Simulation summary

When the etch step (*Ge)SiCl3 + HCl(g) → *GeH + SiCl4(g) (HCl breaking the last Si-Ge back bond) on Ge(111), with one H on each top Ge atom (1.25 nm² cell) is calculated with HSE06-D3(BJ)//r2SCAN+rVV10 with a ωB97M-V cluster correction (remark: r2SCAN+rVV10 missed its lab check on barriers), the activation barrier (from the adsorbed state) is 2.27 eV, the transition-state energy (relative to the separated reactants) is 2.06 eV, the reverse barrier (from the adsorbed products) is 2.61 eV and the overall barrier (largest rise from any state to a later one, desorption included) is 2.27 eV.